{"formula": "CsCaI3", "sg": "R-3c", "case": "(10-10) surface, 5.0 Å film", "xc": "PBEsol", "ionisation energy [eV]": 6.42}
{"formula": "Ga3AlBAs5(010) surface", "sg": "Cm", "case": "7.7 Å thin film", "xc": "HSE06", "ionisation energy [eV]": 5.46}
{"formula": "ThZrTiO6(010) surface", "sg": "Cm", "case": "7.8 Å thin film", "xc": "mBEEF", "ionisation energy [eV]": 6.60}
{"formula": "CsTlCu2Cl4", "sg": "I222", "case": "(010) surface, 11.9 Å film", "xc": "HISS", "ionisation energy [eV]": 7.38}